First-principles data

With DFT (r2SCAN), we obtain for Si: the Si(001) surface with 1 B, 1 C, 1 Si and 1 H added, structure d01f06 a total energy change from the initial state of -0.42 eV.